bare molybdenum(110), reaction MoCl5 → MoCl4* + Cl* at a full inhibitor layer of aniline (bound by aniline → C6H6N* + ½ H2; 2.6 per nm²), 10 Pa gas pressure, 1.54 nm² cell; transition-state theory on r2SCAN+rVV10 (remark: not checked against measurements; each molecule is taken to wait as the bound ion; from a constrained structure, not a true saddle; the adsorbed precursor is ionized, so this holds only at about one per cell; the inhibitors move aside, over an unknown barrier; the top may be a constrained point on the way into the layer; with estimated vibrations); log₁₀ of the Arrhenius prefactor for the surface reaction starting from the adsorbed state, in s⁻¹, at 400 °C 12.0; log10 k_fwd (k_fwd in s⁻¹, adsorbed reactant) at 400 °C -6.6